DFT results

formula	system	theory	remark	stable charge state q for E$_{F}$ anywhere in the Si$_{0.25}$Ge$_{0.75}$ band gap [e]
O vacancy near the interface of SiO$_{2}$ on Si$_{0.25}$Ge$_{0.75}$(001) at its own lattice constant	1.6 Å from interface 2 in a-SiO$_{2}$, coordinated by 2 Si	HSE	one site in one model; shallow levels aren't counted	0.00